Computed values

| crystal | system | functional | remark | initial-state O 1s binding-energy shift (relative to its element's mean in the defect-free film) [eV] | initial-state O 1s binding-energy shift (relative to the same atom without the defect) [eV] |
|---|---|---|---|---|---|
| low-density amorphous InGaZnO₄ (5.24 g/cm³) | O atom (bonded to 2 Ga and 1 Zn; to 3 Ga and 1 Zn without the defect; 2.76 Å from the defect) at interstitial H (charge -1; as H on metal; nearest metals Ga at 1.6 Å, In at 2.7 Å, Ga at 2.7 Å, Ga at 2.9 Å and Zn at 2.9 Å) | DFT (r2SCAN) | not checked against measurements; a learned potential made the glass; usually not the lowest form at this charge; without the cell's charged background, about 0.2 eV higher per unit of positive charge; with the core hole its sign may differ | 0.46 | -0.42 |